Calculated properties

* W4SeS7, neutral S monovacancy (site 2 of 3) in a sheet, 36-atom cell, from the pure elements: PET-MAD-S 1.6+D3(BJ) (machine-learned potential) E_f 3.31 eV